Simulation summary

At the PBEsol on HSE06 geometries level, the gallium-oxygen pair (Ga_Si–O_i) in 4H-silicon carbide (4H polytype, charge 0, spin 1/2, on the quasi-cubic site of Si, about Cs symmetry, nucleus: Si with 4 C at 1.86 to 1.89 Å, 4.46 Å from the atom with the most spin, mean of 2 alike) shows a spin-up minus spin-down electron count in the atom's Voronoi cell of 0.009 electrons.
According to r2SCAN+rVV10 on rev-vdW-DF2 geometries, an ordered monolayer of the silanetriol C10H7F17O3Si (O-H* + R-Si(OH)3 → O-Si(OH)2R* + H2O, R = 1H,1H,2H,2H-perfluorodecyl) on hydroxylated α-Al2O3(1-102) with 4.1 terminal and 4.1 bridging OH per nm² (2.74 molecules per nm², 2 per cell) (remark: not checked against measurements; the silanes aren't cross-linked) has a reaction energy per molecule relative to the uncoated surface and gas-phase molecules (negative = favorable) of -2.83 eV.
At the r2SCAN level, an O atom (bonded to 3 In and 1 Zn; 3.57 Å from the defect) at an O vacancy (charge 0; the missing O was bonded to 1 In and 3 Zn; nearest metals Zn at 1.9 Å, In at 2.2 Å, Zn at 2.3 Å, Zn at 2.3 Å and In at 3.3 Å) in a-In-Zn-O (cation ratio In:Zn = 2:1) (remark: such values missed their lab check; a learned potential made the glass; includes a lasting rearrangement of the glass; the sign means little, as η is near 1) shows a ¹⁷O NMR quadrupolar coupling parameter C_Q of -1.32 MHz and an asymmetry ηQ of the quadrupole coupling tensor of 0.96.
According to r2SCAN, an O vacancy with added 2 F near the interface of orthorhombic HfO2(100) on amorphous SiO2 (0.7 Å into the orthorhombic HfO2 from interface 1) (remark: one site in one model; a lower state of another sort isn't counted; includes a wider rearrangement of the stack; not checked against measurements) has a binding energy of 2 F relative to free atoms (positive = bound), in charge state +2 before and after of 6.59 eV, a binding energy (positive if bound) relative to 2 free F atoms (Fermi level at the VBM of orthorhombic HfO2) of 6.59 eV and a binding energy (positive if bound) relative to 2 free F atoms (Fermi level at mid-gap of orthorhombic HfO2) of 9.66 eV.
At the harmonic transition-state theory on rev-vdW-DF2 level, CHNH(ads) → CNH(ads) + H(ads) on RuAl(110) with mixed Al/Ru termination (remark: this method missed its lab check on barriers) shows a base-10 logarithm of the forward reaction rate constant in s⁻¹ at 200 °C of 7.9, a base-10 logarithm of the forward reaction rate constant in s⁻¹ at 300 °C of 9.1, a base-10 logarithm of the forward reaction rate constant in s⁻¹ at 400 °C of 10.0 and a base-10 logarithm of the per-site reverse rate constant in s⁻¹ at 300 °C and unit coverages of 6.7.
According to r2SCAN+rVV10 with HSE06 band edges, Mg on Ge's site in Ge4SeS3 (P-1) (an ordered alloy, on the 2i site with 3 S neighbours at a mean 2.44 Å) has an only thermodynamically stable charge state of 0.00 e.
According to RPBE//r2SCAN+rVV10, the ligand transfer F* + AlCl(CH3)2 → CH3* + AlFCl(CH3), which hands CH3 to a top Mg atom (originally bonded to 5 F) on MgF2(110) (1.58 nm² cell) (remark: not checked against measurements) has an energy of adsorption before the reaction step (negative if bound) of -0.87 eV, a reaction energy from the separated reactants to the adsorbed products, before desorption of 0.59 eV and a ΔEr between separated reactants and separated products, surface in its lowest-lying structure found of 1.68 eV.
At the HSE06+D3(BJ)//r2SCAN+rVV10 level, a 2-atom Au cluster on monolayer 1T-PtSe2 (lowest form found, unreacted with the surface) (remark: the same calculation in r2SCAN+rVV10 missed its lab check) shows an average adatom–adatom binding energy per atom of the cluster, isolated-adatom reference (positive = attractive) of 0.50 eV, a ΔE for detaching one adatom to infinite separation on the surface of 1.00 eV and an average binding energy per atom of the supported cluster, free-atom reference (positive = bound) of 1.89 eV.
According to r2SCAN, a C dangling-bond centre (C adatom, hollow site, three Si neighbours) near the SiO2 interface of polar-face 4H-SiC, model 3 (0.5 Å into the amorphous SiO2 from interface 1, the Si face, (0001), of 4H-SiC against SiO2, total charge 0, reaction: C• + H2 → C-H + H) (remark: one path at one site in one model; the reactants have a lower arrangement; the same calculation in HSE06 missed its lab check) has an ETS − EIS of 0.08 eV.
At the DD-PBE0 on HSE06 geometries level, Cr on Mg's site in MgO (Fm-3m) (charge 0, spin 2, about D4h symmetry) shows an integrated spin density summed over all Cr sites of 3.68 electrons, an integrated spin density summed over all Mg sites of 0.03 electrons and an integrated spin density summed over all O sites of 0.29 electrons.
According to detailed balance with unit sticking on optB88-vdW//rev-vdW-DF2, Al(acac)I2 adsorbed on Al/Cu-terminated η2-CuAl(001) (axes b < c < a) (acac: acetylacetonate) (remark: the same calculation in rev-vdW-DF2 missed its lab check on binding energies; some starts fell apart, so it may be short-lived) has a log10 of the rate constant for desorption in s⁻¹ at 200 °C of -7.3, a log10 of the rate constant for desorption in s⁻¹ at 300 °C of -2.5 and a log10 of the rate constant for desorption in s⁻¹ at 400 °C of 0.8.
According to DD-RSH-CAM, nickel incorporated on the boron sublattice (NiB) in Al7BN8 (Cm) (an ordered alloy) (remark: this method missed its lab check on levels) has a zero-phonon line (ZPL) for electron capture at q = 0 of 4.19 eV, a Franck–Condon shift for electron capture at charge 0 of 0.88 eV, an average phonon energy for electron capture in charge state 0 of 88 meV, a S (Huang–Rhys, lower bound) for e⁻ capture at q = 0 of 10.0, a classical activation energy for non-radiative electron capture by a centre of charge 0 of 3.13 eV and a free-to-bound emission peak (radiative electron capture, initial q = 0) of 3.31 eV.